Computed values

LAK on r2SCAN geometries run on amorphous In-Ga oxide (In:Ga = 2:1), O atom (bonded to 2 In and 1 Ga; 3.09 Å from the defect) at interstitial H (charge +1; as a hydroxyl; nearest metals Ga at 2.4 Å, In at 2.6 Å, Ga at 2.9 Å, In at 2.9 Å and In at 3.1 Å) (remark: such values missed their lab check; a learned potential made the glass) finished: NQCC C_Q for ¹⁷O = 4.89 MHz